DFT results

Within r²SCAN+U, SnMnSr$_{3}$O$_{7}$ [I4mm, No. 107] (remark: has imaginary modes; without LO-TO splitting) is found to have a top zone-centre optical mode of 830 cm^-1.
Within r²SCAN and r²SCAN+rVV10, CuBaAsS$_{4}$ [I-4, No. 82] is found to have a highest polar longitudinal optical phonon frequency of 389 cm^-1.
AlInZnTeSe$_{3}$ [P1, No. 1] was studied in r²SCAN + SOC, where its intrinsic thermopower at 900 K equals -413 uV/K.
Within r²SCAN + SOC, Ni$_{5}$La$_{2}$C$_{3}$ [P4/mbm, No. 127] (remark: The undoped crystal's own electrons and holes change the coefficient by 10 μV/K or more up to 10²¹ per cm³ at 300 K, up to 10²¹ at 600 K and up to 10²¹ at 900 K, and the second set's often at heavier doping and lower temperature too. Those values hang on the overlap, and on giving electrons and holes the same relaxation time. r2SCAN can close a real gap) is found to have an intrinsic thermopower at 300 K of 45 uV/K, an intrinsic thermopower at 600 K of 39 uV/K and an intrinsic thermopower at 900 K of 21 uV/K.